Calculations on Ba2PuZrO6 (Fm-3m) with r2SCAN shifted to the HSE06 gap yield a n(0) of 1.99, a high-frequency dielectric constant ε_∞ of 3.96, a RI at 589 nm of 2.03, an Abbe coefficient of 39, a direct absorption onset at α = 1 μm⁻¹ of 4.03 eV and a calculated absorption onset relative to the band gap of 0.29 eV. With r2SCAN+rVV10 shifted to the HSE06 gap, we obtain for F5Pu (I4/m) a n(0) of 1.66, a high-frequency dielectric constant ε_∞ of 2.75, a RI at 589 nm of 1.68, a birefringence Δn at long wavelengths of 0.163, a 589 nm birefringence of 0.174 and an Abbe coefficient of 42. Calculations on C15H15ClN4O4 (P-1) with r2SCAN+rVV10 shifted to the HSE06 gap yield a n(0) of 2.04, a high-frequency dielectric constant ε_∞ of 4.15, a RI at 589 nm of 2.74, a birefringence Δn at long wavelengths of 1.052, a 589 nm birefringence of 2.451 and a direct absorption onset at α = 1 μm⁻¹ of 2.20 eV. Calculations on Ga3In2P3S3 (Pmm2) with r2SCAN shifted to the HSE06 gap yield a n(0) of 2.64, a high-frequency dielectric constant ε_∞ of 6.96, a RI at 589 nm of 2.85, a birefringence Δn at long wavelengths of 0.027, a 589 nm birefringence of 0.007 and a direct absorption onset at α = 1 μm⁻¹ of 2.73 eV.